DFT results

Within hybrid DFT (HSE06), substitutional iridium on the lead site in clausthalite (lead selenide) is found to have a r_min(Ir–Se), charge state q = +1 of 2.52 Å and a displacement of Ir from the lattice site in charge state +1 of 0.01 Å.